Computed values

We ran r2SCAN+rVV10 with HSE06 band edges on vanadium at the Mg position in tetragonal ordered Mg₀.₅Zn₀.₅Te (I4̄2d, tetragonal) (in the growth environment that most promotes this defect) and found that its ΔH_f (E_F = E_VBM + E_g/2) is 1.10 eV.
We ran r2SCAN with HSE06 band edges on Cl at the O position (Cl_{O}) in tetragonal strontium scandium oxide (Sr₃Sc₂O₆) (I4/mmm, tetragonal) (Wyckoff position 4e (0, 0, 0.3), at the chemical potential limit most favorable to the defect) (remark: further charges may be stable) and found that its ΔH_f (E_F = E_VBM + E_g/2) is 0.17 eV.